| Formula | Symmetry | Case | Theory | Remark | Result |
|---|---|---|---|---|---|
| trigonal SnPt₃S₈ | P3̄m1 | 2D slab, 2 layers | LDA | - | orientationally averaged effective hole mass (harmonic average) 0.792 m0 |
| hexagonal ScBC | P6₃/mmc | (112̄0) surface, 8.7 Å film | PBEsol | - | workfunction 3.5 eV |
| tetragonal CaMoO₄ (calcium molybdate) | I4₁/a | (001) surface, 5.5 Å film | PBE | - | electron affinity (EA) 3.5 eV |
| Mo (molybdenum) | - | substitutional W impurity, 1 in 32 | PBEsol | doubtful: it includes the strain energy of another functional's geometry | substitution energy E_sub 0.0 eV |
| monoclinic TaSnSe₄ | P2/m | - | PBE+D3(BJ) | - | formation enthalpy -0.5 eV per atom |
| orthorhombic ordered Ge₀.₅Si₀.₅O₂ | Cmmm | (100) surface, 12.3 Å film | PBEsol+D3(BJ) | - | electron affinity (EA) 5.8 eV |
| L10 NiFe | P4/mmm | (110) surface, 8.7 Å film | PBEsol | - | surface energy σ 2.8 J m⁻² |
| orthorhombic Ti₂AlAs | Imm2 | (100) surface, 3.4 Å film | PBE | - | surface energy σ 1.4 J m⁻² |